{"formula": "the aqueous cleavage of the Si-O bond of Si(CH(CH3)2)(OH)2-OSiH3 (a cluster model of a low-k film or a silane's monolayer) by water (helped by H3PO4)", "case": "3 further explicit waters, etchant at 1 mol/L, associative path", "xc": "ωB97M-V/C-PCM//B3LYP-D4", "remark": "this method missed its lab check", "Gibbs free energy of activation ΔG‡ at 25 °C for the greatest climb from the reactants or any previously reached minimum [kJ/mol]": 111.1, "log10 of the pseudo-first-order Eyring rate constant per bond in s⁻¹ at 25 °C and 1 mol/L etchant": -6.7}
{"formula": "Si–O bond cleavage in Si(OH)3-OSi(OH)3 (SiO2 cluster model) by HF with HCl in aqueous solution", "case": "associative mechanism, 3 additional explicit waters, preformed etchant complex at 1 mol/L", "xc": "r²SCAN-D4/SMD//B3LYP-D4", "remark": "this method missed its lab check", "Gibbs free energy of activation ΔG‡ at 25 °C for the greatest climb from the reactants or any previously reached minimum [kJ/mol]": 42.8, "lg(k/s⁻¹) per bond from Eyring theory at 25 °C and c(preassociated etchant) = 1 mol/L": 5.3}
{"formula": "the aqueous cleavage of the Si-N bond of Si(NH2)3-NHSiH3 (a cluster model of silicon nitride) by H3PO4", "case": "3 further explicit waters, etchant at 1 mol/L, associative path", "xc": "ωB97M-V/C-PCM//B3LYP-D4", "remark": "this method missed its lab check; probably overstates the barrier, as another protonated group would leave first; ωB97M-V's Si-N barriers are far below those from measured etch rates", "Gibbs free energy of activation ΔG‡ at 25 °C for the greatest climb from the reactants or any previously reached minimum [kJ/mol]": 76.0, "log10 of the pseudo-first-order Eyring rate constant per bond in s⁻¹ at 25 °C and 1 mol/L etchant": -0.5}
{"formula": "aqueous Si(SiH3)3-H + HF2⁻ reaction (Si-H cleavage, Si cluster model)", "case": "3 additional explicit water molecules, 1 M etchant, associative mechanism", "xc": "ωB97M-V/SMD//B3LYP-D4", "remark": "this method missed its lab check", "Gibbs free energy of activation ΔG‡ at 25 °C for the greatest climb from the reactants or any previously reached minimum [kJ/mol]": 83.4, "log10 of the pseudo-first-order Eyring rate constant per bond in s⁻¹ at 25 °C and 1 mol/L etchant": -1.8, "log10 of the dilute-limit bimolecular TST rate constant per bond in M⁻¹ s⁻¹ at 25 °C": -1.8}
{"formula": "Si-N bond-breaking reaction in wet etching of silicon nitride by aqueous F⁻ (cluster model Si(NH2)3-NHSi(NH2)3)", "case": "3 additional explicit water molecules, 1 M etchant, associative mechanism", "xc": "LC-ωPBE-D3(BJ)/SMD//B3LYP-D4", "remark": "this method missed its lab check; ωB97M-V's Si-N barriers are far below those from measured etch rates", "Gibbs free energy of activation ΔG‡ at 25 °C for the greatest climb from the reactants or any previously reached minimum [kJ/mol]": 81.7, "log10 of the pseudo-first-order Eyring rate constant per bond in s⁻¹ at 25 °C and 1 mol/L etchant": -1.5}
{"formula": "aqueous-phase reaction of SiH2(OSiH3)–OSiH3 (HSQ cluster model) with HF plus H3O⁺ that breaks the Si–O bond", "case": "associative mechanism, 3 additional explicit waters, preformed etchant complex at 1 mol/L", "xc": "ωB97M-V/C-PCM//B3LYP-D4", "remark": "this method missed its lab check", "Gibbs free energy of activation ΔG‡ at 25 °C for the greatest climb from the reactants or any previously reached minimum [kJ/mol]": 75.1, "lg(k/s⁻¹) per bond from Eyring theory at 25 °C and c(preassociated etchant) = 1 mol/L": -0.4}
{"formula": "aqueous cleavage of the Si-O bond of Si(OPO(OH)2)(OSiH3)2-OSiH3 (a cluster model of SiO2) by HF with H3O⁺", "case": "associative mechanism, 3 additional explicit waters, preformed etchant complex at 1 mol/L", "xc": "ωB97M-V/C-PCM//B3LYP-D4", "remark": "this method missed its lab check", "Gibbs free energy of activation ΔG‡ at 25 °C for the greatest climb from the reactants or any previously reached minimum [kJ/mol]": 51.6, "lg(k/s⁻¹) per bond from Eyring theory at 25 °C and c(preassociated etchant) = 1 mol/L": 3.8}
{"formula": "the aqueous cleavage of the Ge-O bond of Ge(OH)2F-OGe(OH)3 (a cluster model of GeO2) by H3PO4", "case": "3 further explicit waters, etchant at 1 mol/L, associative path", "xc": "LC-ωPBE-D3(BJ)/SMD//B3LYP-D4", "remark": "this method missed its lab check", "Gibbs free energy of activation ΔG‡ at 25 °C for the greatest climb from the reactants or any previously reached minimum [kJ/mol]": 44.2, "log10 of the pseudo-first-order Eyring rate constant per bond in s⁻¹ at 25 °C and 1 mol/L etchant": 5.0}
{"formula": "the aqueous cleavage of the Ge-O bond of Ge(OH)3-OGeH3 (a cluster model of GeO2) by F⁻", "case": "3 further explicit waters, etchant at 1 mol/L, associative path", "xc": "ωB97M-V/SMD//B3LYP-D4", "remark": "this method missed its lab check", "Gibbs free energy of activation ΔG‡ at 25 °C for the greatest climb from the reactants or any previously reached minimum [kJ/mol]": 73.2, "log10 of the pseudo-first-order Eyring rate constant per bond in s⁻¹ at 25 °C and 1 mol/L etchant": 0.0, "log10 of the dilute-limit bimolecular TST rate constant per bond in M⁻¹ s⁻¹ at 25 °C": 0.0}
{"formula": "aqueous cleavage of the Si-O bond of Si(OSi(OH)3)2F-OSi(OH)3 (a cluster model of SiO2) by H3PO4", "case": "3 additional explicit water molecules, 1 M etchant, associative mechanism", "xc": "LC-ωPBE-D3(BJ)/SMD//B3LYP-D4", "remark": "this method missed its lab check", "Gibbs free energy of activation ΔG‡ at 25 °C for the greatest climb from the reactants or any previously reached minimum [kJ/mol]": 68.6, "log10 of the pseudo-first-order Eyring rate constant per bond in s⁻¹ at 25 °C and 1 mol/L etchant": 0.8}
{"formula": "aqueous SiH2(OH)-Ge(GeH3)3 + OH⁻ reaction (Si–Ge cleavage, SiGe cluster model)", "case": "3 additional explicit water molecules, 1 M etchant, associative mechanism", "xc": "PBE0-D3(BJ)/SMD//B3LYP-D4", "remark": "this method missed its lab check; ωB97M-V's barriers for Ge and SiGe are far above those from measured etch rates", "Gibbs free energy of activation ΔG‡ at 25 °C for the greatest climb from the reactants or any previously reached minimum [kJ/mol]": 59.2, "log10 of the pseudo-first-order Eyring rate constant per bond in s⁻¹ at 25 °C and 1 mol/L etchant": 2.4}
{"formula": "aqueous cleavage of the Sn-O bond of Sn(OH)3-OZn(OH)(H2O)2 (a cluster model of an oxide of In, Ga, Zn or Sn, such as IGZO or ITO) by HCl", "case": "with 3 extra waters treated explicitly, 1 mol L⁻¹ preassembled etchant, metal first coordinates the incoming group", "xc": "r²SCAN-D4/SMD//B3LYP-D4", "remark": "this method missed its lab check; the metal has fewer neighbors than in many solids, so may react far more easily than its film; the metal may hold too few waters; ωB97M-V's barriers on metals are below measured ones; forms with a further bridge, which can be much lower, were left out", "Gibbs free energy of activation ΔG‡ at 25 °C for the greatest climb from the reactants or any previously reached minimum [kJ/mol]": 62.1, "lg(k/s⁻¹) per bond from Eyring theory at 25 °C and c(preassociated etchant) = 1 mol/L": 1.9}
{"formula": "the aqueous cleavage of the Si-O bond of Si(OSiH3)2(OH)-OSiH3 (a cluster model of SiO2) by H2PO4⁻", "case": "3 further explicit waters, etchant at 1 mol/L, associative path", "xc": "ωB97M-V/C-PCM//B3LYP-D4", "remark": "this method missed its lab check", "Gibbs free energy of activation ΔG‡ at 25 °C for the greatest climb from the reactants or any previously reached minimum [kJ/mol]": 53.3, "log10 of the pseudo-first-order Eyring rate constant per bond in s⁻¹ at 25 °C and 1 mol/L etchant": 3.4}
{"formula": "Ge–Si bond oxidation in GeH(OH)2-SiH3 (SiGe model cluster) by aqueous HO2⁻", "case": "microsolvated by 3 additional H2O, c(etchant) = 1 mol/L, oxidation in multiple steps", "xc": "ωB97M-V/SMD//B3LYP-D4", "remark": "this method missed its lab check; ωB97M-V's barriers for Ge and SiGe are far above those from measured etch rates", "Gibbs free energy of activation ΔG‡ at 25 °C for the greatest climb from the reactants or any previously reached minimum [kJ/mol]": 30.1, "log10 of the pseudo-first-order Eyring rate constant per bond in s⁻¹ at 25 °C and 1 mol/L etchant": 7.5, "log10 of the dilute-limit bimolecular TST rate constant per bond in M⁻¹ s⁻¹ at 25 °C": 7.5}
{"formula": "aqueous Ge(SiH3)(OH)2-SiH3 + H2F3⁻ reaction (Ge–Si cleavage, SiGe cluster model)", "case": "reactants plus 3 explicit H2O, etchant conc. 1 M, direct non-adduct route", "xc": "r²SCAN-D4/SMD//B3LYP-D4", "remark": "this method missed its lab check; ωB97M-V's barriers for Ge and SiGe are far above those from measured etch rates", "Gibbs free energy of activation ΔG‡ at 25 °C for the greatest climb from the reactants or any previously reached minimum [kJ/mol]": 126.6, "log10 of the pseudo-first-order Eyring rate constant per bond in s⁻¹ at 25 °C and 1 mol/L etchant": -9.4}
{"formula": "the aqueous cleavage of the Si-O bond of Si(OH)3-OAl(OH)3⁻ (a cluster model of a silicate of Al) by HF2⁻", "case": "3 further explicit waters, etchant at 1 mol/L, associative path", "xc": "LC-ωPBE-D3(BJ)/SMD//B3LYP-D4", "remark": "this method missed its lab check; continuum solvation is poor at so high a charge; the metal has fewer neighbors than in many solids, so may react far more easily than its film; the metal may hold too few waters; forms with a further bridge, which can be much lower, were left out", "Gibbs free energy of activation ΔG‡ at 25 °C for the greatest climb from the reactants or any previously reached minimum [kJ/mol]": 61.3, "log10 of the pseudo-first-order Eyring rate constant per bond in s⁻¹ at 25 °C and 1 mol/L etchant": 2.1}